Zr2Ir2BiSb (space group P-4m2) / HSE / theoretical Eg: 1.73 eV
CdSnF6 (space group Fm-3m), at the lattice parameters of CaSnF6 / HSE / theoretical Eg: 5.90 eV
CaAu2Te2 (space group P-3m1), at the lattice parameters of SrAu2Te2 / optPBE-vdW / theoretical Eg: 0.00 eV
BaNi2Pb2O7 (space group I4/mmm), at the lattice parameters of BaNi2Sn2O7 / HSE (remark: doubtful) / theoretical Eg: 0.88 eV
Ca2SnS4 (space group Pbam) / HSE / theoretical Eg: 1.77 eV [experiment: Ca2SnS4 (orthorhombic): band gap 2.32 eV]
TiMoNi2Zn2 (space group P-3m1) / HSEsol+SOC / theoretical Eg: 0.00 eV
Zn3SeTe2 (space group P3m1) / mBJ / theoretical Eg: 1.85 eV
Sr2CaO3 (space group P-3m1) / DD-RSH-CAM / theoretical Eg: 6.31 eV